First-principles data

crystal	symmetry	theory	formation energy per atom [eV/atom]
ScTiO3	R-3	r²SCAN+U	-3.5
SbTeSe3	P21/m	r²SCAN+rVV10	0.0